DFT results

With AMSET without the carriers' screening of phonons (r2SCAN's bands fitted to HSE06's, with spin-orbit coupling), we obtain for tetragonal AgScTe2 [No. 113] a polar optical phonon (POP) fraction of intrinsic electron scattering at 900 K of 97 %, a thermoelectric power factor (PF) anisotropy ratio, best/worst axis, with electron doping optimised for the best axis (AMSET, T = 900 K) of 2.0, a maximum n-type power factor along the best axis at 900 K (AMSET) of 38.9 μW/(cm K²), an electrical conductivity σ calculated with AMSET for 10¹⁹ cm⁻³ electron doping at 900 K of 10 S/cm and an electron mobility at n = 10¹⁹ cm⁻³ and 900 K (AMSET) of 6 cm2/V·s.
With AMSET without the carriers' screening of phonons (r2SCAN's bands fitted to HSE06's, with spin-orbit coupling), we obtain for orthorhombic Tl2Ni2O7 [No. 74] a polar optical phonon (POP) fraction of intrinsic electron scattering at 900 K of 94 %, a thermoelectric power factor (PF) anisotropy ratio, best/worst axis, with electron doping optimised for the best axis (AMSET, T = 900 K) of 1.1, a maximum n-type power factor along the best axis at 900 K (AMSET) of 4.6 μW/(cm K²), an electrical conductivity σ calculated with AMSET for 10¹⁹ cm⁻³ electron doping at 900 K of 1 S/cm and an electron mobility at n = 10¹⁹ cm⁻³ and 900 K (AMSET) of 0.0 cm2/V·s.
With AMSET without the carriers' screening of phonons (r2SCAN's bands fitted to HSE06's, with spin-orbit coupling), we obtain for NiAs-type MgTe a polar optical phonon (POP) fraction of intrinsic electron scattering at 900 K of 99 %, a thermoelectric power factor (PF) anisotropy ratio, best/worst axis, with electron doping optimised for the best axis (AMSET, T = 900 K) of 1.5, a maximum n-type power factor along the best axis at 900 K (AMSET) of 13.0 μW/(cm K²), an electrical conductivity σ calculated with AMSET for 10¹⁹ cm⁻³ electron doping at 900 K of 41 S/cm and an electron mobility at n = 10¹⁹ cm⁻³ and 900 K (AMSET) of 25 cm2/V·s.
With AMSET without the carriers' screening of phonons (r2SCAN's bands fitted to HSE06's, with spin-orbit coupling), we obtain for monoclinic LaIn3S6 [No. 11] a polar optical phonon (POP) fraction of intrinsic electron scattering at 900 K of 97 %, a thermoelectric power factor (PF) anisotropy ratio, best/worst axis, with electron doping optimised for the best axis (AMSET, T = 900 K) of 16.5, a maximum n-type power factor along the best axis at 900 K (AMSET) of 5.4 μW/(cm K²), an electrical conductivity σ calculated with AMSET for 10¹⁹ cm⁻³ electron doping at 900 K of 20 S/cm and an electron mobility at n = 10¹⁹ cm⁻³ and 900 K (AMSET) of 12 cm2/V·s.
With AMSET without the carriers' screening of phonons (r2SCAN's bands fitted to HSE06's, with spin-orbit coupling), we obtain for SnAs2 [Pbam] (temperature: 900, bands: hse06, carriers: electrons, doping: 19) a polar optical phonon (POP) fraction of intrinsic electron scattering at 900 K of 77 %, a 1/τ_POP (electrons, pure crystal, 900 K) of 21.2 per ps and a S (AMSET, ne = 10¹⁹ cm⁻³, T = 900 K) of -274 μV K⁻¹.
Calculations on stannite Cu2CdSiTe4 [I-42m] (temperature: 900, bands: hse06, carriers: electrons, doping: 19) with AMSET without the carriers' screening of phonons (r2SCAN's bands fitted to HSE06's, with spin-orbit coupling) yield a polar optical phonon (POP) fraction of intrinsic electron scattering at 900 K of 78 %, a 1/τ_POP (electrons, pure crystal, 900 K) of 50.1 per ps and a S (AMSET, ne = 10¹⁹ cm⁻³, T = 900 K) of -328 μV K⁻¹.
Calculations on tetragonal Zn2SnSiAs4 [No. 121] (temperature: 900, bands: hse06, carriers: electrons, doping: 19) with AMSET without the carriers' screening of phonons (r2SCAN's bands fitted to HSE06's, with spin-orbit coupling) yield a polar optical phonon (POP) fraction of intrinsic electron scattering at 900 K of 79 %, a 1/τ_POP (electrons, pure crystal, 900 K) of 27.5 per ps, an electrical conductivity σ calculated with AMSET for 10¹⁹ cm⁻³ electron doping at 900 K of 294 S/cm and a S (AMSET, ne = 10¹⁹ cm⁻³, T = 900 K) of -298 μV K⁻¹.
Calculations on orthorhombic Na6LaSb3 [No. 71] with AMSET without the carriers' screening of phonons (r2SCAN's bands fitted to HSE06's, with spin-orbit coupling) yield a polar optical phonon (POP) fraction of intrinsic electron scattering at 900 K of 99 %, a thermoelectric power factor (PF) anisotropy ratio, best/worst axis, with electron doping optimised for the best axis (AMSET, T = 900 K) of 9.7, a maximum n-type power factor along the best axis at 900 K (AMSET) of 11.4 μW/(cm K²), an electrical conductivity σ calculated with AMSET for 10¹⁹ cm⁻³ electron doping at 900 K of 14 S/cm and an electron mobility at n = 10¹⁹ cm⁻³ and 900 K (AMSET) of 9 cm2/V·s.
With AMSET without the carriers' screening of phonons (r2SCAN's bands fitted to HSE06's, with spin-orbit coupling), we obtain for Be2SnGeP4 [I-4] a polar optical phonon (POP) fraction of intrinsic electron scattering at 900 K of 90 %, a thermoelectric power factor (PF) anisotropy ratio, best/worst axis, with electron doping optimised for the best axis (AMSET, T = 900 K) of 1.3, a maximum n-type power factor along the best axis at 900 K (AMSET) of 74.0 μW/(cm K²), an electrical conductivity σ calculated with AMSET for 10¹⁹ cm⁻³ electron doping at 900 K of 66 S/cm and an electron mobility at n = 10¹⁹ cm⁻³ and 900 K (AMSET) of 41 cm2/V·s.
With AMSET without the carriers' screening of phonons (r2SCAN's bands fitted to HSE06's, with spin-orbit coupling), we obtain for trigonal GeSbTe [No. 156] (temperature: 900, bands: hse06, carriers: electrons, doping: 19) a polar optical phonon (POP) fraction of intrinsic electron scattering at 900 K of 61 %, a 1/τ_POP (electrons, pure crystal, 900 K) of 27.4 per ps, an electrical conductivity σ calculated with AMSET for 10¹⁹ cm⁻³ electron doping at 900 K of 1299 S/cm and a S (AMSET, ne = 10¹⁹ cm⁻³, T = 900 K) of -118 μV K⁻¹.
With AMSET without the carriers' screening of phonons (r2SCAN's bands fitted to HSE06's, with spin-orbit coupling), we obtain for rhombohedral ordered Sn0.5Ge0.5Te [No. 160] (temperature: 900, bands: hse06, carriers: electrons, doping: 19) a polar optical phonon (POP) fraction of intrinsic electron scattering at 900 K of 73 %, a 1/τ_POP (electrons, pure crystal, 900 K) of 52.6 per ps, an electrical conductivity σ calculated with AMSET for 10¹⁹ cm⁻³ electron doping at 900 K of 210 S/cm and a S (AMSET, ne = 10¹⁹ cm⁻³, T = 900 K) of -320 μV K⁻¹.
Calculations on orthorhombic Sn3Te2Se [No. 62] (temperature: 900, bands: hse06, carriers: electrons, doping: 19) with AMSET without the carriers' screening of phonons (r2SCAN's bands fitted to HSE06's, with spin-orbit coupling) yield a polar optical phonon (POP) fraction of intrinsic electron scattering at 900 K of 77 %, a 1/τ_POP (electrons, pure crystal, 900 K) of 144.5 per ps and a S (AMSET, ne = 10¹⁹ cm⁻³, T = 900 K) of -439 μV K⁻¹.